At the DD-r2SCAN level, interstitial W in monoclinic HfO2 (P21/c) (in its lowest form at each charge) (remark: not checked against measurements) shows a lowest principal value of the elastic dipole (positive if it expands the crystal) (charge +2, Fermi level at the valence band top) of 8.7 eV, a middle principal value of the elastic dipole (positive if it expands the crystal) (charge +2, Fermi level at the valence band top) of 20.5 eV and a highest principal value of the elastic dipole (positive if it expands the crystal) (charge +2, Fermi level at the valence band top) of 23.8 eV.